Rb2NpI2Cl4 (space group I4/mmm)
functional: r2SCAN+U
average partial charge on rubidium by Bader partitioning: 0.89 e
average partial charge on neptunium by Bader partitioning: 2.21 e
average partial charge on iodine by Bader partitioning: -0.61 e
average partial charge on chlorine by Bader partitioning: -0.69 e